formula; space group; method; electron effective mass m* [m_e]
zinc chromate; P2_1/c; r²SCAN; 3.50
AgRbCsCl3; P2_1/m; r2SCAN+rVV10; 0.75
SnMnSr2O6; Fm-3m; r2SCAN+U; 0.49
K3CrCO7P; P2_1/m; r2SCAN+U; 2.00
MnMgN2; R-3m; r²SCAN; 1.80
B1 sodium bromide; -; r2SCAN+rVV10; 0.33
Th3PN3; R-3; r²SCAN; 0.50
TiGdO3Cl; C2/m; r²SCAN; 6.60
CuYLa2Te5; Cmc2_1; r2SCAN+rVV10; 0.47
Cs2US4; I4/mmm; r2SCAN+rVV10; 2.30
HgRbCs2H5; I4/mcm; r²SCAN; 0.52
PtPbF6; R-3m; r²SCAN; 0.88